Crystal, Space group, Theory, Magnetocrystalline anisotropy constant [MJ/m³], MAE [meV per magnetic atom], Magnetocrystalline anisotropy field μ₀H_A [T], Hardness parameter κ, Upper bound on (BH)_max [kJ/m³], Spin-only magnetisation [T]
ZnRh2Co, P4/mmm, r2SCAN + SOC, 0.95, 0.31, 2.8, 1.28, 145, 0.85